tetragonal P42/nmc ZrO2, +2% biaxial strain relative to the polar phase's (011) plane, lowest-energy orientation for this phase; r2SCAN+rVV10; mean Born dynamical charge of Zr 5.38 e; mean Born dynamical charge of O -2.69 e